First-principles data

According to LDA, a Hg-on-Al substitution (Hg_Al) in zinc-blende aluminum phosphide (space group No. 216) (substituted fraction x = 1/16) (remark: doubtful: it includes the strain energy of another functional's geometry) has a substitution energy of 2.45 eV.